Crystal & Symmetry & System & Functional & Result \\
\hline
ordered Mg0.2Zn0.8S0.8Te0.2 (11-20) & R3m & 3.9 Å thin film & PET-MAD-S 1.6 (machine-learned potential) & surface energy σ 0.36 J m-2 \\
CaLaCo4As4 (101) & P4/mmm & 7.4 Å thin film & PBEsol & WF 4.38 eV \\
GeSbTe & Pnna & two-dimensional structure, 1 layer thick & HISS & computed electronic band gap 2.11 eV \\
Si8CGe7 & Cm & neutral silicon-site vacancy (VSi) (site 5 of 6), 32 atoms per supercell, pure elements as reference & r²SCAN & formation energy E_f 2.19 eV \\